DFT results

We ran r²SCAN+rVV10//rev-vdW-DF2 on *CH3CC + *O → *CH2CC + *OH on Ru(0001) (remark: the same calculation in rev-vdW-DF2 missed its lab check) and found that its activation energy E_a (reference: reactants adsorbed separately) is 1.61 eV. When the reaction MoO(acac)2(OH)* + H* → MoO(acac)2* + H2O* on Mo(110) (acac: acetylacetonate) is calculated with rev-vdW-DF2 (remark: this method missed its lab check; only an estimate, as no saddle converged), the activation energy E_a (reference: reactants adsorbed separately) is 1.34 eV. When the reaction cyclo[C(CHCH3)CHCHCHCH]* + O* → cyclo[C(CHCH2)CHCHCHCH]* + OH* on Ir(111) is calculated with RPBE//rev-vdW-DF2 (remark: a lower path, on which other bonds change too, may exist), the activation energy E_a (reference: reactants adsorbed separately) is 1.62 eV. We ran rev-vdW-DF2 on the reaction of adsorbed cyclo[C(C)CHCHCHCH] with adsorbed O to adsorbed cyclo[C(C)CCHCHCH] and OH on Rh(211) (remark: this method missed its lab check) and found that its activation energy E_a (reference: reactants adsorbed separately) is 1.38 eV.